First-principles data

| crystal | symmetry | system | theory | remark | result |
|---|---|---|---|---|---|
| Sc(Me-amd)Cp2 adsorbed on Sc/Si-terminated ScSi(010) (axes c < a < b) | - | Me-amd: N,N'-dimethylacetamidinate | rev-vdW-DF2 | an adsorbate's ring lies on the surface, and has nearly left its metal; some starts fell apart, so it may be short-lived | d_min(Sc–Si), adsorbate Sc to surface Si 2.74 Å; shortest Sc-Sc bond length at the adsorbate/surface interface 3.27 Å; d_min(N–Sc), adsorbate N to surface Sc 2.17 Å; d_min(C–Sc), adsorbate C to surface Sc 2.55 Å; d_min(H–Sc), adsorbate H to surface Sc 2.23 Å; longest scandium-nitrogen bond length in the adsorbate 2.50 Å |
| indium zinc oxide (amorphous, 1 In per 5 Zn) | - | H atom (neighbours Zn at 1.67 Å (which has 3 O), Zn at 1.73 Å (2 O), Zn at 1.93 Å (3 O); nearest O at 2.52 and 2.67 Å) at interstitial H (charge -1; as H on metal; nearest metals Zn at 1.7 Å, Zn at 1.7 Å, Zn at 1.9 Å, Zn at 3.1 Å and Zn at 3.2 Å) | LAK on r2SCAN geometries | such values missed their lab check, which had only other elements; a learned potential made the glass; usually not the lowest form at this charge | ²H NMR quadrupolar coupling parameter C_Q -0.050 MHz; asymmetry parameter of the nuclear quadrupole interaction 0.39 |
| Ge on Si's site near the interface of SiO2 on Si0.75Ge0.25(110) strained to Si | - | 5.0 Å into the amorphous SiO2 from interface 1, at a site bonded to 4 O | HISS | one site in one model; shallow levels aren't counted | stable charge state across the Si₀.₇₅Ge₀.₂₅ band gap 0.00 e |
| bare Cu(100) | - | surface Cu atom (bonded to 8 Cu, and to O of the adsorbate; 0.1 Å above the adsorbate-free surface's top heavy atom; one of 4 alike) beside adsorbed atomic O, coverage 0.99 per nm² | PBEsol ΔSCF on r2SCAN+rVV10 geometries | - | BE(Cu 2p3/2) relative to the Fermi edge with single-line experimental calibration 932.35 eV; Cu 2p3/2 binding energy shift relative to the substrate peak -0.47 eV |
| amorphous Ga-Zn oxide (Ga:Zn = 1:2) | - | O atom (bonded to 1 Ga and 2 Zn at 1.81 to 1.91 Å), defect-free, quenched sample 5 | HSE06 on r2SCAN geometries | such values missed their lab check; a learned potential made the glass | NQCC C_Q for ¹⁷O 4.86 MHz |
| the reaction Al(CH3)2* + Ti(CH3)Cl3* → Al(CH3)2Cl* + Ti(CH3)Cl2* on Al-terminated Al3Ti(110) | - | - | harmonic transition-state theory on rev-vdW-DF2 | this method missed its lab check on barriers; further bonds break past the saddle | 200 °C forward rate constant per site at unit coverages, log10(k/s⁻¹) 7.5; 300 °C forward rate constant per site at unit coverages, log10(k/s⁻¹) 8.3; 400 °C forward rate constant per site at unit coverages, log10(k/s⁻¹) 8.9 |
| (10-10) face of beta-Si₃N₄ carrying 4.5 NH₂ sites and 4.5 NH sites per nm² | - | band of the N-H stretch of NH bonded to two Si (2 modes per cell) at the reacting site before the step N-H* + Hf(NMe2)4 → N-Hf(NMe2)3* + HNMe2, in-plane cell area of 1.3 nm² | r2SCAN+rVV10 | not checked against measurements | IR intensity per cell from the dynamic dipole normal to the surface 6.7 km/mol |
| a single Mn adatom at an A step (with a square microfacet) of Mg(0001) | - | - | PBEsol | the same calculation in r2SCAN+rVV10 missed its lab check on metal adatoms; the adatom is metastable, as it's lower once it enters or rearranges the surface | atomic adsorption energy at the ascending step edge, relative to the free atom (negative if bound) -2.588 eV |
| Ge(100)-(2×1), with one SH and one H on each dimer, and every SH on the same side of the row | - | surface S atom (bonded to H and Ge, and to Al of the adsorbate; 0.2 Å below the adsorbate-free surface's top heavy atom) beside the adsorbed product of the step S-H* + AlMe3 → S-AlMe2* + CH4, coverage 0.78 per nm² | HSE06 ΔSCF on r2SCAN+rVV10 geometries | its lab check passed, but had no case like this; the product may have lower forms | binding energy Eb of the sulfur 2p3/2 level with respect to the vacuum level of the surface without adsorbates (calibrated to one measured line) 168.01 eV |
| a-WO₃ | - | reaction W-O + HCl → W-Cl + H-O of one molecule with one W-O bond, one representative site, d(W–O) = 1.93 Å, ∠W–O–W = 109°, attacked W bound to 6 O, leaving O to 2 W | rev-vdW-DF2 on r2SCAN+rVV10 geometries | barely checked against measurements; a learned potential made the glass; its cells are open ones, with large voids; probably about 0.2 eV too low, to judge by coupled cluster on molecules; the search is unsure in glasses with a metal; the attacked bond doesn't fully break | transition-state energy relative to the gas-phase molecule and pristine glass 0.57 eV; activation energy relative to the molecule's lowest-energy state next to the bond 0.98 eV |
| single Mo interstitial in densified amorphous SiO₂ | - | EF at midgap | r2SCAN+rVV10 on r2SCAN geometries | not checked against measurements; the glass is a bond-switching model | equilibrium charge state 1 e |
| wurtzite GaN | - | phosphorus-arsenic pair (P_N–As_N), charge +1, C1 symmetry, local vibrational mode: the highest of 3, in a phonon gap | HSE06 at r2SCAN's lattice | its lab check passed, but had no case like this | harmonic frequency ω 474 cm^-1 |
| Se-site Sb in free-standing 1T-SnSe₂ single layer | - | - | r2SCAN+rVV10 | such values missed their lab check | (+1/-1) CTL above the VBM 0.93 eV; (+1/-1) CTL below the CBM 0.17 eV; (+1/-1) transition level referenced to vacuum -5.40 eV |
| a free-standing (010) film of 5 cation layers cut from monoclinic (P21/c) ZrO2 | - | bare | r2SCAN on r2SCAN+rVV10 geometries | not checked against measurements | surface energy (mean of both faces) 1.4 J m⁻²; relative energy ΔE referenced to monoclinic P21/c bulk 469.0 meV per cation; abs(E_vac(top face) − E_vac(bottom face)) 0.00 eV |
| 4H-SiC | P63mc | P on C's site next to interstitial H, on the quasi-cubic site of C, net spin 0 μB at charge +2 and 1 μB at charge +1, in a metastable form at charge +1 | HSE06 | one charge is never the lowest (negative U); it has rearranged away from the named sites; the pair isn't bound at some charges | configuration coordinate displacement ΔQ for the +2/+1 transition 1.80 amu^½ Å; largest atom displacement on changing charge state, +2/+1 0.66 Å |
| BiSbTe₃ | P2/m, monoclinic | tungsten substituting for bismuth (W_Bi), chemically ordered alloy | HSE06 | an unsure finite-size correction; spin-orbit coupling matters here, and is left out; less sure for a partly filled d or f shell; a charge may not be stable; this method missed its lab check | (+2/+1) CTL above the VBM 0.03 eV; (+2/+1) CTL below the CBM 0.60 eV; (+1/0) CTL above the VBM 0.04 eV; donor ionization energy (+1/0) 0.59 eV |